First-principles data

Al2 As3 In1 [P3m1, trigonal]; WC; theoretical direct band gap: 0.771 eV